{"formula": "Mg3IrCu2", "sg": "P-3m1, #164", "case": "(10-10)-oriented surface, 3.8 Å thin film", "xc": "DFT (LDA)", "WF [eV]": 3.26}
{"formula": "In2AlAs3", "sg": "P-3m1", "case": "(10-10) surface, 13.6 Å film", "xc": "hybrid DFT (HSE06)", "WF [eV]": 4.53}
{"formula": "Sc3Co2Pd", "sg": "P4/mmm", "case": "(110) surface, 6.7 Å film", "xc": "BEEF-vdW", "remark": "doubtful", "WF [eV]": 4.04}
{"formula": "CuInSn", "sg": "P42/mmc", "case": "(101) surface, 14.6 Å film", "xc": "HSE12", "WF [eV]": 4.23}
{"formula": "Ba2MoO4", "sg": "I4/mmm, #139", "case": "(001)-oriented surface, 13.5 Å thin film", "xc": "DFT (r2SCAN)", "remark": "doubtful: the cell, or its vacuum, may be too small for this result", "WF [eV]": 1.12}
{"formula": "WMo2Co2", "sg": "I4mm, #107", "case": "(110)-oriented surface, 8.8 Å thin film", "xc": "hybrid DFT (HSE06)", "remark": "doubtful", "WF [eV]": 4.81}
{"formula": "Zr6PdSe2", "sg": "P-62m, #189", "case": "(10-10)-oriented surface, 12.9 Å thin film", "xc": "DFT (r2SCAN)", "WF [eV]": 3.61}
{"formula": "alpha-molybdenum diboride", "case": "(11-20)-oriented surface, 7.5 Å thin film", "xc": "optB86b-vdW", "WF [eV]": 5.42}
{"formula": "body-centered cubic gold", "case": "(311)-oriented surface, 9.3 Å thin film", "measured": "Au (phase not stated): work function 5.1 eV (typical value, very clean surface)", "xc": "DFT-PBEsol", "WF [eV]": 5.29}
{"formula": "Sr2Ga2Ge", "sg": "C2/m", "case": "(010) surface, 8.4 Å film", "xc": "hybrid DFT (HSE06)", "WF [eV]": 3.33}
{"formula": "Rh4CoGa5", "sg": "P4/mmm, #123", "case": "(110)-oriented surface, 6.3 Å thin film", "xc": "DFT (r2SCAN)", "remark": "doubtful", "WF [eV]": 4.77}
{"formula": "MnZrS3", "sg": "P21/m, #11", "case": "(100)-oriented surface, 13.9 Å thin film", "xc": "PBEsol+SOC", "WF [eV]": 5.03}
{"formula": "Y6GaTe5", "sg": "C2/m, #12", "case": "(010)-oriented surface, 6.4 Å thin film", "xc": "DFT (r2SCAN)", "WF [eV]": 2.96}
{"formula": "ruthenium monoboride (RuB)", "sg": "Immm, #71", "case": "(100)-oriented surface, 7.2 Å thin film", "xc": "hybrid DFT (HSE06)", "WF [eV]": 4.84}
{"formula": "IrPTe", "sg": "Pmn21", "case": "(100) surface, 9.6 Å film", "xc": "DFT-PBEsol", "WF [eV]": 4.89}
{"formula": "BaPt2As2", "sg": "I4/mmm, #139", "case": "(100)-oriented surface, 4.5 Å thin film", "xc": "DFT (r2SCAN)", "WF [eV]": 3.64}